Simulation summary

## the reaction MoOCl4(g) + 2 CH3OH(g) → Mo(s) + 2 HCHO(g) + 1/2 O2(g) + 4 HCl(g)
r²SCAN+rVV10//rev-vdW-DF2 results
remark: this method missed its lab check, putting depositions too far uphill
ΔEel for the reaction: 5.83 eV
ΔG at 200 °C with each gas at 1 bar: 3.04 eV
ΔG at 300 °C with each gas at 1 bar: 2.57 eV
ΔG at 400 °C with each gas at 1 bar: 2.10 eV

## the reaction Rh(EtCp)(chd)(g) + 9/2 CH3CH(CH3)OH(g) → Rh(s) + 9/2 CH3C(CH3)O(g) + 13/2 C2H4(g), chd: 1,3-cyclohexadiene
optB88-vdW//rev-vdW-DF2 results
remark: this method missed its lab check, putting depositions too far uphill
ΔEel for the reaction: 4.44 eV
ΔG at 200 °C with each gas at 1 bar: -1.09 eV
ΔG at 300 °C with each gas at 1 bar: -2.11 eV
ΔG at 400 °C with each gas at 1 bar: -3.11 eV

## reaction RuOF4(g) + 3 CO(g) → Ru(s) + 2 CF2O(g) + CO2(g)
rev-vdW-DF2 results
remark: this method missed its lab check, putting depositions too far uphill
ΔEel for the reaction: -5.48 eV
ΔG at 200 °C with each gas at 1 bar: -4.40 eV
ΔG at 300 °C with each gas at 1 bar: -4.21 eV
ΔG at 400 °C with each gas at 1 bar: -4.02 eV